{"formula": "Rb2BaPu3O12", "sg": "R-3m", "xc": "r²SCAN", "hole mass (in the ab plane) [m_e]": 10}
{"formula": "MgZrPt2", "sg": "Fm-3m", "xc": "r²SCAN", "volume [Å³ per atom]": 17.3}
{"formula": "Sc2AsSe", "sg": "P63/mmc", "xc": "r²SCAN", "field gradient Vzz (Sc) [×10²¹ V/m²]": -0.52, "field gradient's asymmetry (Sc)": 0.00, "quadrupole coupling size (Sc) [MHz]": 2.78, "highest NQR line (Sc) [MHz]": 0.595, "field gradient Vzz (As) [×10²¹ V/m²]": 1.58, "field gradient's asymmetry (As)": 0.00}
{"formula": "ErW(CN)₈·4H₂O", "sg": "P4/nmm", "xc": "r²SCAN+rVV10 shifted to the HSE06 gap", "refractive index at long wavelengths": 1.70, "electronic permittivity": 2.90, "refractive index at 589 nm": 1.24, "birefringence at long wavelengths": 0.009, "birefringence at 589 nm": 0.699, "onset of direct absorption at 1 per μm [eV]": 2.01}
{"formula": "Cr3Nb(PO4)6", "sg": "R3", "xc": "HSE", "theoretical band gap [eV]": 0.90}
{"formula": "SrPdPtBi₂", "sg": "P2₁/m", "xc": "r²SCAN+rVV10", "elastic constant (C44) [GPa]": 15.7, "elastic constant (C55) [GPa]": 14.3, "elastic constant (C66) [GPa]": 17.2, "elastic constant (C15) [GPa]": 4.3, "elastic constant (C25) [GPa]": -3.2, "elastic constant (C35) [GPa]": -0.4}
{"formula": "C15H12CrN2O2S2", "sg": "P-1", "xc": "r²SCAN+rVV10", "mean Bader charge (N) [e]": -1.36, "mean Bader charge (H) [e]": 0.07, "mean Bader charge (Cr) [e]": 1.18, "mean Bader charge (C) [e]": 0.13, "mean Bader charge (O) [e]": -1.22, "mean Bader charge (S) [e]": 0.60}
{"formula": "Y3Al3Sn2", "sg": "Cmcm", "xc": "r²SCAN", "field gradient Vzz (Sn) [×10²¹ V/m²]": 7.83, "field gradient's asymmetry (Sn)": 0.26}
{"formula": "Ni8Rh2Ge", "sg": "C2/m", "xc": "r²SCAN", "mean Bader basin volume (Ni) [Å³]": 10.6, "mean Bader basin volume (Rh) [Å³]": 14.2, "mean Bader basin volume (Ge) [Å³]": 12.6}
{"formula": "Zr₃Ir₂PdZn₃", "sg": "P-62m", "xc": "r²SCAN", "wavelength (dip in reflectance) [nm]": 630, "reflectance (dip in reflectance) [%]": 48}
{"formula": "SrCrO4", "sg": "I41/a", "xc": "r²SCAN", "mean Bader basin volume (Sr) [Å³]": 16.6, "mean Bader basin volume (Cr) [Å³]": 6.8, "mean Bader basin volume (O) [Å³]": 14.9}
{"formula": "TaNb₁₄In", "sg": "P4/mmm", "xc": "r²SCAN", "theoretical band gap with spin-orbit coupling [eV]": 0.00}
{"formula": "Co6OF11", "sg": "C2", "xc": "HSE", "sizes of the largest moments within atomic spheres (Co) [μB]": 2.89, "sizes of the largest moments within atomic spheres (O) [μB]": 0.34}
{"formula": "NaNi₂CoF₈", "sg": "Cmmm", "xc": "r²SCAN+U", "energy above hull [meV/atom]": 33, "density [g/cm³]": 4.18}
{"formula": "La₃Au₈In₃", "sg": "Immm", "xc": "r²SCAN", "unscreened plasma energy of free electrons [eV]": 3.49, "least unscreened plasma energy over polarisations [eV]": 3.13, "lowest plasmon [eV]": 11.07, "plasmonic quality −ε1/ε2 at 633 nm": 0.70, "sunlight absorbed by an opaque piece [%]": 34, "daylight through a 10 nm film [%]": 32}
{"formula": "La₄Ir₂Sb", "sg": "Cmcm", "xc": "r²SCAN", "electrons per atom (filled shells, Sb 5s)": 1.5, "band centre from the Fermi level (filled shells, Sb 5s) [eV]": -9.01, "electrons per atom (filled shells, Sb 5p)": 3.8, "band centre from the Fermi level (filled shells, Sb 5p) [eV]": -2.19}
{"formula": "Ca₂NiRhZn", "sg": "Imm2", "xc": "r²SCAN", "interband ε2 (3 eV)": 12, "interband ε2 (5 eV)": 3.7}
{"formula": "Ru2PdZn9", "sg": "P4/mmm", "xc": "r²SCAN", "reflectance (450 nm) [%]": 40, "reflectance (550 nm) [%]": 49, "reflectance (633 nm) [%]": 52, "reflectance (650 nm) [%]": 53}
{"formula": "FrPdF₃", "sg": "Pm-3m", "xc": "r²SCAN", "sizes of spin moments (with spin-orbit coupling, Pd) [μB]": 1.26}
{"formula": "Co₃Mn₃Nb₂O₁₆", "sg": "P1", "xc": "r²SCAN+U", "mean Bader basin volume (Co) [Å³]": 7.1, "mean Bader basin volume (Mn) [Å³]": 6.7, "mean Bader basin volume (Nb) [Å³]": 9.2, "mean Bader basin volume (O) [Å³]": 12.2}
{"formula": "RbMgUCl₆", "sg": "P-31c", "xc": "r²SCAN+U", "electrons per atom (filled shells, Rb 4p)": 6.0, "band centre from the valence band top (filled shells, Rb 4p) [eV]": -11.32, "electrons per atom (filled shells, U 6d)": 1.6, "electrons per atom (filled shells, U 5f)": 3.2, "band centre from the valence band top (filled shells, U 5f) [eV]": -0.06, "electrons per atom (filled shells, Cl 3p)": 5.6}
{"formula": "ZnFe₃O(PO₄)₃", "sg": "P2₁/m", "xc": "r²SCAN+U", "electrons per atom (filled shells, Zn 3d)": 10, "band centre from the valence band top (filled shells, Zn 3d) [eV]": -4.98, "electrons per atom (filled shells, Fe 3d)": 5.6, "band centre from the valence band top (filled shells, Fe 3d) [eV]": -5.87, "electrons per atom (filled shells, P 3p)": 1.0, "band centre from the valence band top (filled shells, P 3p) [eV]": -5.53}
{"formula": "AgBiO₂", "sg": "P6₃/mmc", "xc": "r²SCAN", "electrons per atom (filled shells, O 2p)": 5.0, "band centre from the valence band top (filled shells, O 2p) [eV]": -3.55}
{"formula": "BaSr2Mg2In2", "sg": "R-3m", "xc": "r²SCAN", "width of hyperbolic range [eV]": 0.00, "mean interband ε2 from 800 to 2500 nm": 22}